At the r²SCAN level, Zr2PdN (space group Cmcm) shows a dNN(Zr–N) of 2.25 Å and a Pd–Pd nearest-neighbor distance of 2.73 Å. At the r²SCAN+rVV10 level, C9H5CrFO3 (space group No. 14) shows a dNN(H–C) of 1.08 Å, a dNN(C–O) of 1.16 Å, a dNN(C–F) of 1.34 Å and a dNN(Cr–C) of 1.81 Å. According to r²SCAN+rVV10, Rb5Nb2S4Br9 (space group Immm) has a S–S nearest-neighbor distance of 2.01 Å, a dNN(Nb–S) of 2.50 Å, a dNN(Nb–Br) of 2.68 Å and a dNN(Rb–Br) of 3.30 Å. At the r²SCAN level, AgGa2Al6 (space group No. 15) shows a dNN(Ag–Al) of 2.60 Å, a Ga–Ga nearest-neighbor distance of 2.64 Å and a dNN(Ga–Al) of 2.68 Å. According to r²SCAN, m-Ni4B3 has a B–B nearest-neighbor distance of 1.87 Å and a dNN(Ni–B) of 2.04 Å. At the r²SCAN+U level, CsMn3O6 (space group No. 12) shows a dNN(Mn–O) of 1.90 Å and a dNN(Cs–O) of 3.08 Å. According to r²SCAN+rVV10, Na2NpSbTe4 (space group No. 10) has a dNN(Sb–Te) of 3.10 Å, a dNN(Np–Te) of 3.15 Å and a dNN(Na–Te) of 3.20 Å. According to r²SCAN+rVV10, Cs2KAg3As2 (space group R-3m) has a dNN(Ag–As) of 2.54 Å, a dNN(Cs–As) of 3.51 Å and a dNN(Cs–K) of 4.00 Å.